Computed values

* rhombohedral Sb(0001) covered by hexagonal YB2(11-20): r2SCAN+rVV10 work of separation 1.34 J/m², shortest distance across 2.23 Å, contact potential -1.15 eV
* cubic MgRh2O4(111) covered by trigonal Ba5Ta4O15(0001): r2SCAN+rVV10 work of separation 2.07 J/m², shortest distance across 2.00 Å, interface dipole -0.92 eV
* interface between TaNi3 and diamond(111): r2SCAN meta-GGA interface energy 3.48 J/m²
* F-43m AlAs(100) on I-42m Cu2CdSnTe4(001): r2SCAN+rVV10 with HSE06 band edges valence offset (film less substrate) -0.10 eV, conduction offset (film less substrate) 1.37 eV